Simulation summary

[rev-vdW-DF2] reaction Co(Me-amd)2* → Co(Me-amd)* + Me-amd* on Si-terminated CoSi2(111) precovered with 16.1 Si per nm², 1.49 nm² cell, Me-amd: N,N'-dimethylacetamidinate (remark: the saddle has no imaginary mode on a rigid slab): stretched Co-N bond length in the TS geometry (bond breaking) = 2.87 Å, net QTAIM charge on the adsorbate in the transition state = -1.79 e, ZPE(TS) − ZPE(reactant state) = -0.02 eV